## GeSi2N4 (P21/m), +0.8% biaxial strain in the (001) plane
mBJ results
calculated bandgap energy: 4.71 eV

## HfSe2, sheet
r2SCAN meta-GGA results
EA: 4.90 eV

## ordered YSc$_{0.5}$Al$_{0.5}$N$_2$ (R3m)
DFT (PBEsol) results
volume per atom: 12.0 Å^3/atom

## ZrSnS$_2$Se$_2$ (P2/m)
PBE+D3(BJ) results
ΔE$_f$: -0.89 eV atom⁻¹

## NbZrSi$_2$ (Pmm2), lattice fixed to that of TiNbSi$_2$
DFT (PBE) results
near-Fermi-level density of states (DOS, window half-width ≈ 0.2 eV): 0.527 states/eV per atom
average band velocity magnitude at E$_F$: 5.385 10⁵ m/s

## AlPO$_4$ (P3$_1$21), at 15 GPa
DFT (PBE) results
calculated direct gap E$_g$,dir: 6.406 eV

## RuIr2NbO8 (Cmm2), +1.6% uniaxial strain along [001]
DFT (PBE) results
maximum distance from Ru to its first-shell neighbors: 2.027 Å
mean strain normal to the load axis: -0.634 %

## Nb3Fe8Al (P3m1)
DFT (PBE) results
magnetic moment per atom: 0.00 μB/atom

## MnTe$_2$O$_6$ (P2$_1$/c)
r2SCAN meta-GGA results
maximum spin magnetic moment on a single atom: 2.880 μB

## TiTa$_2$Hf$_2$Se$_{10}$ (P3m1), under biaxial strain of +0.5% in the (0001) plane
PBE+D3(BJ) results
volume per atom: 22.3 Å^3/atom

## half-Heusler NiTiGe
PW91 results
reciprocal of the direction-averaged inverse hole effective mass: 0.878 m₀

## ordered Al$_{0.75}$Sc$_{0.125}$In$_{0.125}$N (R$\bar{3}$m), under biaxial strain of +2% in the (0001) plane
PET-OMAD-S+D3(BJ) (machine-learned potential) results
volume per atom: 9.3 Å^3/atom